r2SCAN meta-GGA predicts that tetragonal Ni3Zn2Al in P4/mmm has an elastic constant (C11) of 215 GPa, an elastic constant (C12) of 134 GPa, an elastic constant (C13) of 167 GPa, an elastic constant (C33) of 174 GPa, an elastic constant (C44) of 128 GPa and an elastic constant (C66) of 103 GPa. r2SCAN meta-GGA predicts that trigonal CaZrTeO6 in P312 has an elastic constant (C11) of 239 GPa, an elastic constant (C12) of 121 GPa, an elastic constant (C13) of 54.5 GPa, an elastic constant (C33) of 105 GPa, an elastic constant (C44) of 42.0 GPa and an elastic constant (C15) of -8.1 GPa. r²SCAN+rVV10 predicts that tetragonal La4SnSb2 in I-42d has an elastic constant (C11) of 105 GPa, an elastic constant (C12) of 31.1 GPa, an elastic constant (C13) of 32.9 GPa, an elastic constant (C33) of 106 GPa, an elastic constant (C44) of 23.7 GPa and an elastic constant (C66) of 23.3 GPa. r2SCAN meta-GGA predicts that tetragonal SrZnIn2Sn in I4mm has an elastic constant (C11) of 63.9 GPa, an elastic constant (C12) of 42.0 GPa, an elastic constant (C13) of 28.6 GPa, an elastic constant (C33) of 90.8 GPa, an elastic constant (C44) of 21.0 GPa and an elastic constant (C66) of 20.1 GPa. r2SCAN meta-GGA gives orthorhombic potassium pentafluorobismuthate(III) in Pnma an elastic constant (C44) of 17.3 GPa, an elastic constant (C55) of 10.9 GPa and an elastic constant (C66) of 18.5 GPa. r2SCAN meta-GGA predicts that Sc2FeNiGa4 in Amm2 has an elastic constant (C11) of 167 GPa, an elastic constant (C12) of 107 GPa, an elastic constant (C13) of 63.9 GPa, an elastic constant (C22) of 189 GPa, an elastic constant (C23) of 59.3 GPa and an elastic constant (C33) of 183 GPa. r²SCAN+rVV10 gives triclinic C9H16Cl2NO8Pr in P-1 an elastic constant (C45) of -1.5 GPa, an elastic constant (C46) of -0.6 GPa and an elastic constant (C56) of 1.2 GPa. r2SCAN meta-GGA predicts that Sr3Rh4Sb4 in Immm has an elastic constant (C44) of 32.8 GPa, an elastic constant (C55) of 31.3 GPa and an elastic constant (C66) of 17.5 GPa. r2SCAN meta-GGA gives orthorhombic LaMg10Pd2 in Fmmm an elastic constant (C11) of 111 GPa, an elastic constant (C12) of 24.7 GPa, an elastic constant (C13) of 19.5 GPa, an elastic constant (C22) of 79.8 GPa, an elastic constant (C23) of 45.8 GPa and an elastic constant (C33) of 72.8 GPa. r²SCAN+rVV10 gives monoclinic MgGaTe3 in P21/m an elastic constant (C44) of 11.2 GPa, an elastic constant (C55) of 11.4 GPa, an elastic constant (C66) of 10.5 GPa, an elastic constant (C15) of 1.1 GPa, an elastic constant (C25) of 1.1 GPa and an elastic constant (C35) of -1.1 GPa. r²SCAN+U gives cubic RbKMnF6 in F-43m an elastic constant (C11) of 34.3 GPa, an elastic constant (C12) of 15.5 GPa and an elastic constant (C44) of 10.5 GPa. r2SCAN meta-GGA predicts that tetragonal BaSrAl in I4mm has an elastic constant (C11) of 32.5 GPa, an elastic constant (C12) of 12.7 GPa, an elastic constant (C13) of 11.0 GPa, an elastic constant (C33) of 21.3 GPa, an elastic constant (C44) of 10.9 GPa and an elastic constant (C66) of 19.7 GPa. r2SCAN meta-GGA predicts that orthorhombic LaAg5Al7 in Imm2 has an elastic constant (C11) of 164 GPa, an elastic constant (C12) of 67.4 GPa, an elastic constant (C13) of 57.0 GPa, an elastic constant (C22) of 174 GPa, an elastic constant (C23) of 54.6 GPa and an elastic constant (C33) of 185 GPa. r²SCAN+rVV10 predicts that orthorhombic In3PS3 in Pmn21 has an elastic constant (C11) of 83.6 GPa, an elastic constant (C12) of 8.4 GPa, an elastic constant (C13) of 23.2 GPa, an elastic constant (C22) of 63.9 GPa, an elastic constant (C23) of 23.8 GPa and an elastic constant (C33) of 41.0 GPa. r2SCAN meta-GGA gives hexagonal La6PdGe2 in P-62m an elastic constant (C11) of 63.0 GPa, an elastic constant (C12) of 38.1 GPa, an elastic constant (C13) of 41.1 GPa, an elastic constant (C33) of 77.4 GPa and an elastic constant (C44) of 24.4 GPa. r2SCAN meta-GGA gives orthorhombic ZnV2S4 in Ima2 an elastic constant (C44) of 55.2 GPa, an elastic constant (C55) of 40.5 GPa and an elastic constant (C66) of 53.2 GPa. r2SCAN meta-GGA predicts that monoclinic W2Mo5 in C2/m has an elastic constant (C46) of 0.1 GPa. r²SCAN+rVV10 predicts that orthorhombic K3In2P3 in Cmcm has an elastic constant (C11) of 42.8 GPa, an elastic constant (C12) of 22.0 GPa, an elastic constant (C13) of 12.2 GPa, an elastic constant (C22) of 43.0 GPa, an elastic constant (C23) of 17.4 GPa and an elastic constant (C33) of 55.7 GPa. r²SCAN+U predicts that triclinic Ag2CoPdF6 in P-1 has an elastic constant (C45) of 1.7 GPa, an elastic constant (C46) of -5.5 GPa and an elastic constant (C56) of -4.6 GPa. r2SCAN meta-GGA predicts that orthorhombic CuRhVS4 in Imma has an elastic constant (C11) of 157 GPa, an elastic constant (C12) of 79.7 GPa, an elastic constant (C13) of 72.5 GPa, an elastic constant (C22) of 184 GPa, an elastic constant (C23) of 91.1 GPa and an elastic constant (C33) of 169 GPa. r2SCAN meta-GGA gives monoclinic Sr2ZnSi2 in C2/m an elastic constant (C46) of -7.3 GPa. r2SCAN meta-GGA predicts that tetragonal ZnV2Se4 in I41/amd has an elastic constant (C11) of 111 GPa, an elastic constant (C12) of 42.2 GPa, an elastic constant (C13) of 58.8 GPa, an elastic constant (C33) of 124 GPa, an elastic constant (C44) of 33.7 GPa and an elastic constant (C66) of 20.9 GPa. r2SCAN meta-GGA predicts that monoclinic Ca3Cu3(AsO4)4 in P21/c has an elastic constant (C46) of -2.3 GPa. r2SCAN meta-GGA predicts that hexagonal Pt2BiTe in P-6m2 has an elastic constant (C11) of 155 GPa, an elastic constant (C12) of 109 GPa, an elastic constant (C13) of 92.6 GPa, an elastic constant (C33) of 215 GPa and an elastic constant (C44) of 16.8 GPa. r2SCAN meta-GGA gives rhombohedral Ca2Rh3Zn in R-3m an elastic constant (C11) of 186 GPa, an elastic constant (C12) of 96.7 GPa, an elastic constant (C13) of 69.7 GPa, an elastic constant (C33) of 195 GPa, an elastic constant (C44) of 35.9 GPa and an elastic constant (C14) of 7.4 GPa. r2SCAN meta-GGA gives monoclinic KMoSbO5 in P21/c an elastic constant (C46) of 7.2 GPa. r²SCAN+rVV10 gives monoclinic NaC6O2Br4 in P21/c an elastic constant (C46) of -0.3 GPa. r2SCAN meta-GGA predicts that monoclinic AgNb(PO4)2 in C2/m (remark: elastically unstable) has an elastic constant (C44) of 3.0 GPa, an elastic constant (C55) of 48.6 GPa, an elastic constant (C66) of 26.8 GPa, an elastic constant (C15) of 43.4 GPa, an elastic constant (C25) of 26.0 GPa and an elastic constant (C35) of 34.3 GPa. r²SCAN+U predicts that triclinic CrTa2O5N in P1 has an elastic constant (C45) of -1.0 GPa, an elastic constant (C46) of 0.2 GPa and an elastic constant (C56) of -1.0 GPa. r2SCAN meta-GGA gives monoclinic SrZrSi2O7 in C2 an elastic constant (C11) of 287 GPa, an elastic constant (C12) of 86.7 GPa, an elastic constant (C13) of 103 GPa, an elastic constant (C22) of 190 GPa, an elastic constant (C23) of 119 GPa and an elastic constant (C33) of 212 GPa. r²SCAN+U gives perovskite YTiO3 in Pnma an elastic constant (C44) of 70.7 GPa, an elastic constant (C55) of 76.2 GPa and an elastic constant (C66) of 94.7 GPa. r2SCAN meta-GGA predicts that monoclinic Co2Ni6Pt in C2/m has an elastic constant (C44) of 152 GPa, an elastic constant (C55) of 87.4 GPa, an elastic constant (C66) of 145 GPa, an elastic constant (C15) of 29.1 GPa, an elastic constant (C25) of 5.0 GPa and an elastic constant (C35) of -36.5 GPa.